DFT results

compound  symmetry  system  method  remark  isotropic ²⁹Si hyperfine coupling a [MHz]  axial ²⁹Si hyperfine coupling b (A∥ = a + 2b) [MHz]
silicon (Si)  -  gold-gallium pair (Au_{Si}–Ga_{Si}), charge +1, spin 1/2, about Cs symmetry, nucleus: Si with 4 Si at 2.35 to 2.36 Å, 3.75 Å from the atom with the most spin, mean of 2 alike  DD-PBE0 on HSE06 geometries  the isotropic part lacks core polarization  -13.1  -4.27
4H-silicon carbide  P63mc, #186  osmium dopant on a silicon site, 4H polytype, charge +1, spin 1/2, on the quasi-cubic site of Si, about Cs symmetry, nucleus: Si with 4 C at 1.88 to 1.90 Å, 3.15 Å from the atom with the most spin  r2SCAN on HSE06 geometries  the isotropic part lacks core polarization  5.31  -0.36